Computed values

GaSb in F-43m, Te on Sb's site at the antiphase boundary on (110), charge +1, relative to its site in the bulk; r2SCAN (VASP) (remark: not checked against measurements); site energy (1.2 Å from the fault's middle, beside 3 Ga and 1 Sb): 0.232 eV; site energy (3.2 Å from the fault's middle, beside 4 Ga): -0.024 eV; site energy (5.4 Å from the fault's middle, beside 4 Ga): 0.006 eV
gas-phase dissociative ionization e⁻ + P(tBu)Cl2 → P(tBu)Cl + Cl⁺ + 2 e⁻; ωB97M-V//ωB97X-D3(BJ) (remark: not checked against measurements); thermochemical threshold energy at 0 K: 16.54 eV
clean RuAl(110) surface, C atom (in C10H8Co; bonded to H, 2 C and Co; one of 8 alike) of reacted CoCp2 (split into C10H8Co (on Ru) and 2 × H (on Ru)), θ = 1.00 nm⁻²; RPBE ΔSCF on r2SCAN+rVV10 geometries (remark: its lab check passed, but had no case like this; other products may be lower); core-level C 1s binding energy (from the Fermi level, calibrated to one measured line): 284.53 eV
amorphous mixed oxide of indium, gallium and zinc in the atomic proportions 3:1:1, In atom (neighbours O at 2.08, 2.08, 2.12 and 2.14 Å; H at 1.82 Å; nearest metal Zn at 3.28 Å; 1.82 Å from the defect) at an O vacancy holding one H (charge +1; as H on metal; the missing O was bonded to 3 In; nearest metals In at 2.1 Å, In at 2.1 Å, In at 2.1 Å, Ga at 3.5 Å and In at 3.8 Å); r2SCAN ΔSCF (remark: not checked against measurements; a learned potential made the glass; without the cell's charged background, about 0.2 eV higher per unit of positive charge); core-level In 3d binding-energy shift (relative to its element's mean in the defect-free film): 0.29 eV
dissociation of adsorbed cyclo[C(CH2CH3)(SiH3)CHCHCHCH] into adsorbed EtCp and SiH3 on the Si-terminated (111) surface of CoSi2; RPBE//rev-vdW-DF2 (remark: the reactant is unbound in this method, so this means little); activation barrier from the adsorbed reactant: 0.83 eV
capacitor stack at 0 V (film: wurtzite GaN (0001), both electrodes: Hf (0001)), 8 cation planes thick, hcp Hf strained to fit the film, single domain; RPBE on r2SCAN+rVV10 geometries (remark: the same calculation in HSE06 missed its lab check; an interface reacted; in GaN, electron barriers came out too high and hole barriers too low); electron barrier (interface that the polarization points away from): 0.32 eV; electron barrier (interface that the polarization points toward): 1.49 eV; hole barrier (interface that the polarization points away from): 1.67 eV; hole barrier (interface that the polarization points toward): 0.50 eV
reaction of CH3C(O)OOH with Si(OH)2(GeH3)2 in water to give CH3COOH and Si(OH)2(GeH3)(OGeH3), in pure water, 1 M undissociated molecules, continuum solvation only; ωB97M-V/C-PCM//B3LYP-D4 (remark: checked against only a few measurements); Gibbs energy of reaction at 25 °C: -468.7 kJ/mol
aqueous SiF3-OSi(OH)2F + HF + H3O⁺ reaction (Si–O cleavage, SiO2 cluster model), 1 M pre-complexed etchant, +3 explicit H2O, associative route; PBE0-D3(BJ)/SMD//B3LYP-D4 (remark: this method missed its lab check); Gibbs energy of the reactant complex relative to the separated reactants (25 °C): 22.6 kJ/mol; Gibbs energy of the first transition state relative to the separated reactants (Si-F forms and H transfer, 25 °C): 44.8 kJ/mol; Gibbs energy of the first intermediate relative to the separated reactants (adduct, 25 °C): 20.8 kJ/mol; Gibbs energy of the second transition state relative to the separated reactants (Si-O forms, 25 °C): 52.3 kJ/mol; Gibbs energy of the second intermediate relative to the separated reactants (adduct, 25 °C): 45.6 kJ/mol; Gibbs energy of the third intermediate relative to the separated reactants (adduct, 25 °C): 39.2 kJ/mol
hydroxylated rutile SnO2(110), with 4.7 terminal OH and 4.7 bridging OH per nm², butanethiol adsorbed, 1.29 nm² cell; r2SCAN+rVV10 (remark: sensitive to the slab's thickness); shortest distance from the molecule's S to the surface's H: 2.29 Å; net Bader charge of the adsorbed molecule: 0.05 e
electron-induced dipolar dissociation of gaseous Ni(NH2)2 into Ni(NH2)⁺ and NH2⁻; CCSD(T)//ωB97X-D3(BJ) (remark: not checked against measurements); thermochemical threshold energy at 0 K: 10.28 eV
bare Ru(0001), reaction [C5H7N2]* + Ru(tmm)(CO)3 → [C5H7N2]Ru(tmm)(CO)2* + CO (Ru(tmm)(CO)3 = tricarbonyl(trimethylenemethane)ruthenium) at a full inhibitor layer of 1,3-dimethylimidazol-2-ylidene (bound by IMe → C5H7N2* + ½ H2; 3.8 per nm²), less one molecule per cell,, 1.57 nm² cell; optB88-vdW//r2SCAN+rVV10 (remark: not checked against measurements; the top may be a constrained point on the way into the layer); transition-state energy (relative to the separated reactants): 1.08 eV
the Al adatom on Al-terminated L12 Al3Zr(110), ideal cut, lowest-energy termination; r2SCAN + transition-state theory with r2SCAN vibrations (remark: this method missed its lab check on pure metals' adatoms); log10 of the defect's own diffusion coefficient in cm²/s at 300 °C (across [001]): -5.7; log10 of the surface mass-transport diffusivity δD in cm³/s at 100 °C (across [001], stoichiometric crystal): -21.5; log10 of the surface mass-transport diffusivity δD in cm³/s at 300 °C (across [001], stoichiometric crystal): -17.3; log10 of the surface mass-transport diffusivity δD in cm³/s at 400 °C (across [001], stoichiometric crystal): -16.1
diamond cubic silicon in Fd-3m, Sc interstitial defect (Sc_i), μ_tot(q = +3) = 0 μB, μ_tot(q = +2) = 1 μB; r2SCAN (remark: one charge would lose its carrier to a band); mass-weighted displacement ΔQ between the charge states (+3/+2): 0.70 amu^½ Å; largest displacement of an atom between the charge states (+3/+2): 0.04 Å
amorphous AlN network, reaction Al-N + H2O → Al-OH + H-N of one molecule with one Al-N bond, one Al–N bond (1.86 Å, chosen for a low saddle-point energy), Al under attack 4-fold coordinated by N, leaving N 4-fold by Al at 86°, 107° and 162° to the bond; r2SCAN+rVV10 (remark: a learned potential made the glass); theoretical gap of the cell at Γ (before the molecule comes): 2.69 eV
a-InGaZnO4 model prepared by cooling at 270 K/ps, O atom (bonded to 1 In, 1 Ga and 1 Zn; 2.67 Å from the defect) at an O vacancy (charge +2; the missing O was bonded to 2 In and 2 Zn; nearest metals In at 2.2 Å, In at 2.4 Å, Zn at 2.7 Å, Zn at 2.9 Å and Zn at 3.1 Å); r2SCAN (remark: such values missed their lab check; a learned potential made the glass); quadrupole coupling C_Q of ¹⁷O: 5.97 MHz; field-gradient asymmetry η: 0.46
exchange reaction SiCl4(g) + SiH3N(CH3)2(g) → SiCl3N(CH3)2(g) + SiH3Cl(g); r2SCAN-D4//ωB97X-D3(BJ) (remark: not checked against measurements); reaction enthalpy at 298 K: -30.3 kJ/mol